Formula & Space group & Case & Theory & Remark & Result \\
\hline
AlLiNiSc & F$\bar{4}$3m, cubic & - & BEEF-vdW & - & c$_{44}$ 60.15 GPa; Voigt-Reuss-Hill Poisson ratio ν$_{VRH}$ 0.256; longitudinal wave velocity of the polycrystalline aggregate 6.390 km s⁻¹; polycrystalline transverse sound velocity 3.658 km s⁻¹; Debye temperature Θ$_{D}$ from the average sound velocity 492.4 K \\
Ru$_{7}$Ti & Fm$\bar{3}$m, cubic & - & r2SCAN meta-GGA & - & density 11.36 g/cm^3; ⟨d$_{NN}$⟩ 2.693 angstrom; unit-cell parameter a 7.617 angstrom; mean bond length between the Ru site and its 12 nearest neighbours 2.693 angstrom \\
AlIn$_{3}$SbP$_{2}$As & Ima2, orthorhombic & (001)-plane biaxial strain: -1% & r2SCAN meta-GGA & - & elastic strain energy 1.548 meV/atom; avg. in-plane stress (+ = tension) -0.911 GPa \\
SnV$_{7}$ & I4/mmm, tetragonal & - & DFT (PBEsol) & - & D(E) averaged from about 0.2 eV below to about 0.2 eV above E$_{F}$ 1.304 states/eV per atom; Voigt–Reuss–Hill shear modulus 57.67 GPa; Young's modulus E in the Hill approximation 156.7 GPa; c$_{11}$ 258.8 GPa; c$_{12}$ 142.9 GPa; c$_{13}$ 146.8 GPa \\
Ag$_{3}$Hf$_{5}$ & P4/mmm, tetragonal & in the Hf$_{5}$Zn$_{3}$ lattice & N12 & - & D(E) averaged from about 0.2 eV below to about 0.2 eV above E$_{F}$ 0.701 states/eV per atom \\
GeBiSbTe4 & Cm & - & rev-vdW-DF2 & - & average volume per atom 32 Å^3/atom \\
Ca2Si3O8 & C2/m & - & PBEsol+D3(BJ) & - & calculated lowest direct bandgap 4.753 eV \\
Al$_{15}$La$_{3}$Si$_{5}$O$_{37}$ & Cc, monoclinic & - & DFT-LDA & doubtful: it includes the strain energy of another functional's geometry & E$_{form}$ -3.3 eV per atom \\
Ag$_{3}$Rb$_{2}$FrSb$_{2}$ & R$\bar{3}$m, rhombohedral & - & r2SCAN meta-GGA & - & CBM effective mass 0.32 m_e \\
Nb4Ni3Rh & Pmmm & - & PET-OMat-S (machine-learned potential) & - & average volume per atom 15 Å^3/atom \\
Al$_{4}$Pt$_{5}$PdCa$_{2}$ & Cmmm, orthorhombic & - & r2SCAN-L & - & average volume per atom 18 Å^3/atom \\
C2H8MgN2O4Te2 & P21/c & at 8 GPa & PET-OMat-S+D3(BJ) (machine-learned potential) & - & average volume per atom 10 Å^3/atom \\
TiFeIrZn & F-43m & spins tetrahedral & r2SCAN meta-GGA & doubtful & energy relative to the FM-initialized state 9.645 meV per Fe atom \\
Y$_{3}$Sb$_{2}$Bi & P$\bar{3}$m1, trigonal & - & r2SCAN meta-GGA & - & D(E) averaged from about 0.4 eV below to about 0.4 eV above E$_{F}$ 0.124 states/eV per atom \\
Al$_{4}$Si$_{2}$SeS & C2, monoclinic & - & r2SCAN meta-GGA & - & average volume per atom 22 Å^3/atom \\
SnTi$_{2}$Se$_{6}$ & P$\bar{3}$1m, trigonal & P = 0.5 GPa & DFT-LDA & - & D(E) averaged from about 0.2 eV below to about 0.2 eV above E$_{F}$ 0.386 states/eV per atom \\
Ni$_{3}$CoZr$_{2}$Ge$_{3}$ & Amm2, orthorhombic & (001)-plane biaxial strain: +2% & r2SCAN+SOC & - & D(E) averaged from about 0.2 eV below to about 0.2 eV above E$_{F}$ 0.682 states/eV per atom; elastic strain energy 11.40 meV/atom; avg. in-plane stress (+ = tension) 6.293 GPa \\
Al$_{4}$FeCo$_{3}$ & P4/mmm, tetragonal & - & PBEsol+DMFT & - & largest screened d-shell local moment in the paramagnetic phase 0.484 Bohr magnetons; max. d-shell μ$_{inst}$ 1.686 Bohr magnetons; quasiparticle mass enhancement 1.521 \\
Hg2CdSTe2 & I-4m2 & - & vdW-DF2 & - & E$_{form}$ -0.3 eV per atom \\
MoLi$_{6}$O$_{6}$ & R$\bar{3}$, rhombohedral & - & DFT (PBEsol) & - & CBM effective mass 1.78 m_e \\
ZnBeSeTe & P3m1 & - & r2SCAN meta-GGA & - & average volume per atom 23 Å^3/atom \\
CdCaBaSb$_{2}$ & Cmc2$_{1}$, orthorhombic & - & DFT (PBEsol) & - & average volume per atom 32 Å^3/atom \\
CdSnPb$_{2}$Te$_{4}$ & R$\bar{3}$m, rhombohedral & - & r2SCAN meta-GGA & - & calculated lowest direct bandgap 0.821 eV \\
FeNi2Al3 & P4/mmm & - & PET-OMat-S (machine-learned potential) & - & c$_{44}$ 122.0 GPa; maximum zone-centre vibrational frequency of the computational cell 382.6 1/cm; Voigt-Reuss-Hill Poisson ratio ν$_{VRH}$ 0.275; longitudinal wave velocity of the polycrystalline aggregate 6.884 km s⁻¹; polycrystalline transverse sound velocity 3.836 km s⁻¹; Debye temperature Θ$_{D}$ from the average sound velocity 556.9 K \\
TaCo & Pmma & on the lattice of TaIr & HSE06 hybrid DFT & - & calculated E$_{g}$ 0.0 eV \\
HgCaKSb & P$\bar{4}$3m, cubic & - & DFT (PBEsol) & - & E$_{form}$ -0.6 eV per atom \\
Ni$_{2}$VSi$_{3}$ & P$\bar{4}$m2, tetragonal & - & r2SCAN meta-GGA & - & D(E) averaged from about 0.4 eV below to about 0.4 eV above E$_{F}$ 0.593 states/eV per atom \\
stannite CdCu$_{2}$GeTe$_{4}$ & - & uniaxially strained by +2% along [001], zero transverse strain & r2SCAN meta-GGA & - & ⟨d$_{NN}$⟩ 2.631 angstrom; smallest first-neighbour distance of cadmium 2.856 angstrom; maximum first-shell Cd–neighbour separation r$_{max}$ 2.856 angstrom \\
Sc$_{2}$CI$_{2}$ & P$\bar{3}$m1, trigonal & (0001)-plane biaxial strain: -0.5% & PET-OMat-S+D3(BJ) (machine-learned potential) & - & elastic strain energy 0.626 meV/atom; avg. in-plane stress (+ = tension) -0.899 GPa \\
W$_{5}$Ta$_{7}$ & Cmmm, orthorhombic & - & PET-OMat-S (machine-learned potential) & - & E$_{form}$ -0.1 eV per atom \\
MgCa$_{5}$Te$_{5}$S & Cm, monoclinic & (100)-plane biaxial strain: +0.75% & PET-MAD-S 1.6+D3(BJ) (machine-learned potential) & - & average volume per atom 30 Å^3/atom \\
InCd$_{2}$SbO$_{6}$ & R3, rhombohedral & uniaxial strain ∥ [0001]: +2.25% & HSE06 hybrid DFT & doubtful: two programs disagree under PBEsol & hole eff. mass (directional harmonic avg.) 2.120 m_e \\